DFT results

When a Si-on-Al substitution (Si_{Al}) (site 2 of 2) in tetragonal NbPt12Al3 intermetallic (#123) (1/6 substitution) is calculated with r2SCAN+SOC (remark: doubtful: it includes the strain energy of another functional's geometry), the substitution energy E_sub is 1.46 eV.